Computed values

| formula | system | method | remark | energy of the transition state relative to the neutral passivated site alone and a hole at the valence edge of Si0.5Ge0.5 [eV] |
|---|---|---|---|---|
| Ge-centred dangling bond with Si₂Ge back-bonds near the SiO2/Si0.5Ge0.5(001) interface with Si0.5Ge0.5 at its own relaxed lattice constant | 0.5 Å into the Si0.5Ge0.5 from interface 2, total charge +1, reaction: Ge-H → bare Ge + H in a nearby bond | DFT-HSE06 | one path at one site in one model; this method missed its lab check | 2.50 |